DFT results

* wurtzite Zn0.67Mg0.33O with Se on 2.08% of the anion sites, stress-free, one quasi-random Zn32Mg16O47Se cell: HSE (remark: this method missed its lab check) calculated electronic band gap (counting any defect levels) 2.82 eV
* 180° polarization domain wall on the (110) plane of orthorhombic ZrO2 (space group No. 29, Pca2_1), with the tetragonal pattern reversed and the polar layers in register: r²SCAN (remark: not checked against measurements) domain wall energy density 172.3 mJ/m², barrier for the whole wall to move one step with oxygen crossing the cation plane 38.3 mJ/m², change in polarization across the wall, with oxygen crossing the cation plane 135.9 μC/cm2
* elementary step H2O* + I* → HI* + OH* on Rh(111): rev-vdW-DF2 (remark: this method missed its lab check; the top lies below the separated reactants or products) barrier height from the separately adsorbed reactants 1.96 eV
* amorphous HfO2 with 6.7 OH per nm², HfCl4 adsorbed on a full inhibitor layer of ethanethiol (bound by EtSH + OH* → C2H5S* + H2O; 3.3 per nm²), 1.19 nm² cell: transition-state theory on ωB97M-V//r2SCAN+rVV10 (remark: not checked against measurements; one patch of a glass that a learned potential made; with estimated vibrations) activation energy of non-dissociative desorption at 250 °C (Arrhenius) 1.61 eV, common logarithm of k_des in s⁻¹ for the molecularly adsorbed species leaving intact at 150 °C -0.9, common logarithm of k_des in s⁻¹ for the molecularly adsorbed species leaving intact at 250 °C 2.7, common logarithm of k_des in s⁻¹ for the molecularly adsorbed species leaving intact at 350 °C 5.2
* monoclinic HfO2(010) between Pt(111) electrodes, Hf atom (bonded to 7 O at 2.05 to 2.22 Å; 5.3 Å into the monoclinic HfO2(010) from the electrode's outer plane) in a stack: PBEsol ΔSCF on r2SCAN geometries (remark: atoms' shifts narrowly missed their lab check; one small model of the interface; the shift's zero is unsure by a few tenths of an eV; the frozen core made Hf's shifts 21% too large in test molecules) E_B − ⟨E_B⟩ for Hf 4f (average taken in monoclinic HfO2(010), 3–5.5 Å from the metal) -0.16 eV, initial-state (IS) core-level shift ΔE_IS of Hf 4f, with the mean binding energy 3 to 5.5 Å away from the metal in monoclinic HfO2(010) taken as zero -0.21 eV, final-state (screening) contribution to the Hf 4f binding energy shift with respect to the average in monoclinic HfO2(010) at 3–5.5 Å from the metal 0.05 eV
* otherwise H-covered Si(001)-2×1 with rebonded SB steps, reaction SiH3Cl(g) → SiH3* + Cl* (dissociative adsorption) at the two atoms of the upper terrace's last dimer (bare Si and bare Si), 4.73 nm² cell: r2SCAN+rVV10 change in activation energy on including ZPE, with the adsorbed state as the initial state -0.01 eV, change in the transition-state energy on including ZPE, versus separated reactants 0.01 eV, ΔE_ZPE of adsorption, prior to reaction 0.02 eV, zero-point correction to ΔE_rxn, from the separated reactants to the product 0.02 eV
* further Al atom added to Mo(321) with an existing Al coverage of 5.4 atoms nm⁻², simulation cell of 1.11 nm² in the surface plane: rev-vdW-DF2 (remark: this method missed its lab check on clean surfaces) formation energy against Al(s) -0.65 eV, ΔE_ads relative to the clean surface (positive = weaker adsorption) 0.64 eV
* zincblende AlP in F-43m, no. 216, Si at an interstitial site, defect charge of +2: HSE (remark: its small supercell probably lowers the symmetry; rough, as an atom is too loosely held to be harmonic) bond-stretching force constant k between Si and its nearest Al neighbor 5.1 eV/Å², Si–Al stretching force constant for the 2nd to 4th nearest Al atoms 4.8 eV/Å², longitudinal force constant Φ_L(Si–P) for the 3 P atoms nearest to Si 0.3 eV/Å², bond-stretching force constant k between Si and its 4th through 6th closest P atoms 0.1 eV/Å²